DFT results

When Ir6CoFe2 (space group P-31m) (+4.5% biaxial strain in the (0001) plane) is calculated with optB88-vdW, the electronic density of states near the Fermi level (within about 0.2 eV) is 1.135 states/eV per atom, the spin polarization around the Fermi energy is -8.89 %, the maximum site-projected spin moment is 2.799 Bohr magnetons, the strain energy is 88.27 meV/atom and the ⟨σ_∥⟩ (tension positive) is 20.58 GPa.
When Al4SeS3Cl4 (space group P1) is calculated with rVV10, the volume is 24.5 Å^3/atom.
When GaInMg3O6 (space group R3m) is calculated with DFT (r2SCAN), the computed VBM–CBM gap is 2.84 eV.
We ran DFT (r2SCAN) on Na3H2At (space group I4/mmm) (+1% biaxial strain in the (001) plane) and found that its ε_⊥ (normal to the (001) plane) is -0.377 %.
We ran SevenNet-l3i5 (machine-learned potential) on CuSrBaLiO4 (space group Pmmm) and found that its volume is 14.7 Å^3/atom.
When Pt3La4O8 (space group I4/mmm) is calculated with DFT (PBEsol), the min. optical phonon freq. at Γ (imag. as negative) is -93.00 cm^-1.
When ordered HfS0.5Se1.5 (space group P-3m1) is calculated with rVV10, the min. optical phonon freq. at Γ (imag. as negative) is 51.84 cm^-1.
When HgAu2SiSSe3 (space group Cm) is calculated with WC (remark: doubtful: it relaxed to a cell whose proportions differ from the given one's by over 8%), the volume is 22.8 Å^3/atom.
When Ag8SF6 (space group R-3) is calculated with PET-MAD-S 1.6 (machine-learned potential), the min. optical phonon freq. at Γ (imag. as negative) is 14.53 cm^-1.
When ZnCu2GeS2Te2 (space group Fmm2) (at 4 GPa) is calculated with r2SCAN+SOC, the volume is 21.4 Å^3/atom.
We ran DFT (r2SCAN) on KCN (space group Pmmn) (+6.75% shear strain between [001] and [100]) (remark: without LO-TO splitting) and found that its ω_max(Γ) is 2141 cm^-1.
We ran DD-r2SCANH on HgLiCsS2 (space group I-4m2) and found that its computed VBM–CBM gap is 2.70 eV.
We ran DFT-LDA on In5PAsSb3 (space group R3m) and found that its E_f is -0.09 eV per atom.
We ran hybrid DFT (HSE06) on Nb2Zn (space group I4/mcm) and found that its electronic density of states near the Fermi level (within about 0.2 eV) is 0.581 states/eV per atom.
When GaLiCs2Cl6 (space group P-3m1) is calculated with r2SCAN-L, the directional harmonic mean hole mass ⟨1/m_h*⟩⁻¹ is 2.083 mₑ.
We ran DFT-LDA on ordered SiS0.5Se1.5 (space group Cm) and found that its E_f is -0.45 eV per atom.